Calculated properties

Within r²SCAN, Ca$_{2}$Rh$_{5}$Ga$_{2}$Sb (P4/mbm, no. 127) is found to have a quadrupole coupling size (Ga) of 18.0 MHz, a highest NQR line (Ga) of 9.01 MHz, a field gradient Vzz (Sb) of 10.2 ×10²¹ V/m², a field gradient's asymmetry (Sb) of 0.00, a quadrupole coupling size (Sb) of 133 MHz and a highest NQR line (Sb) of 40.0 MHz.

CsRb$_{2}$Sn$_{2}$F$_{7}$ (C2/m, no. 12) was studied in r²SCAN, where its quadrupole coupling size (Rb) equals 16.4 MHz, its highest NQR line (Rb) equals 8.24 MHz, its field gradient Vzz (Sn) equals -24.2 ×10²¹ V/m² and its field gradient's asymmetry (Sn) equals 0.07.